[DFT-r2SCAN] Bi4CuPd3Sr2 (space group P-4m2): formation energy per atom = -0.5 eV/atom
[r2SCAN+rVV10] PdSe4Sn (space group C2/m), started as C2/m: GH = 23.66 GPa, aggregate Young's modulus Y (VRH) = 60.28 GPa, ν_VRH = 0.274
[DFT-HSE06] Ca6HfS8 (space group Fm-3m), -3% uniaxial strain along [111]: mean atomic volume = 24 Å³ per atom
[DFT-r2SCAN] BiLuY (space group P4/nmm): density = 9.148 g cm⁻³, average distance from each atom to its closest neighbor = 3.181 angstrom, unit-cell parameter a = 4.490 angstrom, lattice parameter c = 8.516 angstrom, Bi-site bond length averaged over the 9 nearest neighbours = 3.243 angstrom